First-principles data

With r2SCAN meta-GGA, we obtain for monoclinic GaInCd2Ag2 [Pm] a mean interatomic distance between cadmium and its 12 nearest neighbouring atoms of 3.088 angstrom.

With HSE06 hybrid DFT, we obtain for MgGeAs2 [I-42d] an E_form of -0.4 eV atom⁻¹.